First-principles data

[DFT (PBE)] trigonal CoPd [#164]: ρ_calc = 10.31 g/cm^3, mean NN distance = 2.527 Å, cell parameter a = 2.686 Å, cell length c = 8.529 Å, mean distance between the palladium site and the 12 closest atoms = 2.718 Å
[PET-OMat-S (machine-learned potential)] MnAu2 [I4/mmm], +2.4% biaxial strain in the (001) plane: strain-induced change in total energy = 6.749 meV per atom, average in-plane stress (σxx + σyy)/2 (tensile > 0) = 2.717 GPa